Simulation summary

Compound	Symmetry	Case	Method	Remark	Result
the reaction CH2C(C)C(C)CH2O* → CH2C(C)C(C)CH2* + O* on Ru(0001) precovered with 11.8 O per nm²	-	1.02 nm² cell	harmonic transition-state theory on RPBE//rev-vdW-DF2	-	log10 of the forward rate constant in s⁻¹ (200 °C) 6.7; log10 of the forward rate constant in s⁻¹ (300 °C) 7.9; log10 of the forward rate constant in s⁻¹ (400 °C) 8.7; log10 of the backward rate constant in s⁻¹ (300 °C, per site at unit coverages) -3.8
underdense amorphous InGaZnO₄ of density 5.24 g/cm³	-	14 non-hydroxyl O atoms (those within 4 Å of the defect) at an O vacancy holding two H (charge +2; as one H on metal and a hydroxyl; the missing O was bonded to 2 In and 1 Ga; nearest metals Ga at 1.8 Å, In at 2.3 Å, In at 2.4 Å, Ga at 3.2 Å and In at 3.4 Å)	DFT (r2SCAN)	not checked against measurements; a learned potential made the glass; without the cell's charged background, about 0.2 eV higher per unit of positive charge	mean initial-state O 1s binding-energy shift (relative to the same atoms without the defect) 0.35 eV
amorphous In-Ga-Zn oxide (In:Ga:Zn = 2:1:3)	-	Zn atom (bonded to 5 O; to 4 O without the defect; 2.40 Å from the defect) at interstitial H (charge -1; as a hydroxyl; nearest metals Zn at 2.3 Å, Zn at 2.4 Å, Zn at 2.5 Å, In at 2.5 Å and Zn at 2.7 Å)	LAK on r²SCAN geometries	such values missed their lab check; a learned potential made the glass; it may ionize in a larger cell; metals trap two of the electrons, and in HSE06 such forms are almost never as stable as charge +1; includes a lasting rearrangement of the glass; the sign means little, as η is near 1	quadrupole coupling C_Q of ⁶⁷Zn 16.9 MHz
bare TiN(100)	-	reaction Ru(C6H6)(chd) → Ru(chd)* + C6H6* (Ru(C6H6)(chd) = (benzene)(1,3-cyclohexadiene)ruthenium) at a full inhibitor layer of acetic acid (bound by AcOH → C2H3O2* + ½ H2; 5.6 per nm²), 1.78 nm² cell, gas at 10 Pa	transition-state theory on rev-vdW-DF2//r²SCAN+rVV10	not checked against measurements; from a constrained structure, not a true saddle; with estimated vibrations	log10 of the rate constant of the reaction from the adsorbed state in s⁻¹ (250 °C) -47.7
gas-phase proton-transfer reaction TaBr₅ + HCOOH → Ta(HCOO)Br₄ + HBr	-	-	ωB97M-V//ωB97X-D3(BJ)	-	Eckart tunneling factor at the highest transition state (100 °C) 1; Eckart tunneling factor at the highest transition state (200 °C) 1; Eckart tunneling factor at the highest transition state (300 °C) 1; Eckart tunneling factor at the highest transition state (400 °C) 1
gaseous GeEt4	-	name: tetraethylgermane	ωB97X-D3(BJ)	-	Hirshfeld charge on the Ge atom 0.38 e; Hirshfeld charge on each ethyl ligand -0.10 e
gaseous OsOCl2	-	name: dichlorooxoosmium	binary-encounter-Bethe (BEB) theory on Hartree-Fock orbitals with an ωB97M-V threshold	not checked against measurements; Hartree-Fock's electronic state may differ from DFT's	peak total electron-impact ionization cross section 11.6 Å²; electron energy at the peak of the ionization cross section 79 eV
bare Cu(111) slab	-	surface Cu atom (bonded to 9 Cu, and to In of the adsorbate; level with the adsorbate-free surface's top heavy atom; one of 3 alike) beside reacted InCl3 (split into ClIn (on Cu) and 2 × Cl (on Cu)), surface coverage 1.14 nm⁻²	r²SCAN ΔSCF on r²SCAN+rVV10 geometries	its lab check passed, but had no case like this; other products may be lower	core-level Cu 2p3/2 binding energy (from the Fermi level, calibrated to one measured line) 932.89 eV; core-level Cu 2p3/2 binding-energy shift (relative to the substrate's own line) 0.08 eV; initial-state part of the Cu 2p3/2 shift (relative to the substrate's own line) 0.05 eV; final-state (screening) part of the Cu 2p3/2 shift (relative to the substrate's own line) 0.03 eV
alpha-Al2O3	R-3c	P on O's site	hybrid DFT (HSE06)	-	distance from the P atom to its nearest neighbour, O (charge +3) 1.65 Å; displacement of the P atom from the lattice site (charge +3) 1.30 Å; distance from the P atom to its nearest neighbour, O (charge +1) 1.82 Å; displacement of the P atom from the lattice site (charge +1) 0.40 Å; distance from the P atom to its nearest neighbour, Al (charge 0) 2.11 Å; displacement of the P atom from the lattice site (charge 0) 0.18 Å
free-standing 1T-HfSe₂ monolayer with W at the Hf site	-	-	hybrid DFT (HSE06)	r2SCAN+rVV10 and HSE06 give different structures; such sites, shapes and spins missed their lab check	distance from the W atom to its nearest neighbour, Se (charge +1) 2.37 Å; Bader charge of the W atom (charge +1) 1.54 e
first transition state in the aqueous cleavage of the Si-O bond of Si(OSiH3)(CH3)2-OSiH3 (a cluster model of a low-k organosilicate) by water	-	3 further explicit waters, in pure water, associative path; at this point: Si-O forms	B3LYP-D4/C-PCM	-	Si-O distance (bond to the leaving group) 1.767 Å; magnitude of the imaginary frequency 93 cm-1; Si-O distance (forming bond) 1.947 Å; angle between the forming bond and the bond to the leaving group 80 degrees
Co_2 on single-layer WS₂	-	adsorption only, no surface reaction	HSE06+D3(BJ)//r²SCAN+rVV10	the same calculation in r2SCAN+rVV10 missed its lab check; rests on an intact structure that is metastable against reacting with the surface	energy of the heaped or upright form less the flat-lying form -0.14 eV